Cd2SePo (No. 122) by vdW-DF2 → formation energy from the elements -0.5 eV per atom
selenium dioxide (SeO2) (No. 135), ε_biax = -3% in the (001) plane, all other strains zero by HSE06+D3(BJ) → calculated band gap Eg 5.1 eV
AlY3O (No. 221) by SG4 (remark: without LO-TO splitting) → highest optical phonon frequency at Γ 428 1/cm
Pt3AgYb4Sb4 (No. 215) by DFT (r2SCAN) → ω_max(Γ) of the simulation cell 152.1 1/cm, mixing energy relative to YbPtSb and YbAgSb in the F-43m structure -6.314 meV atom⁻¹
LaCo2SbAs (Fmm2) by WC → magnetization M 0.3 Bohr magnetons per atom
Na4Be4As3P (I4mm) by r²SCAN+D3(BJ)-ATM → volume per atom 17 Å³ per atom
LiKRbAs (No. 11) by DD-PBE0 → calculated direct gap Eg,dir 1.760 eV
ordered Ti0.75Zr0.25 (No. 25) by optB88-vdW → calculated band gap Eg 0.0 eV; vs experiment: Ti0.75Zr0.25 (alloy, α (hcp), P63/mmc): band gap = 0 eV (a metal, no gap)
strontium pyroniobate (Sr2Nb2O7) (No. 12) by DFT-PBEsol → avg. NN distance at the Sr site (6 neighbors) 2.473 Å
spinel ZnGa2O4 (Fd-3m) by DFT-PBEsol → volume per atom 10 Å³ per atom
PbHfGe2O8 (No. 12) by SOGGA11-X → calculated band gap Eg 4.8 eV
WTiK2N4 (No. 82) by PBEsol+DMFT → largest screened d-shell local moment in the paramagnetic phase 0.000 μB, maximum short-time (τ = 0) d-shell moment 1.353 μB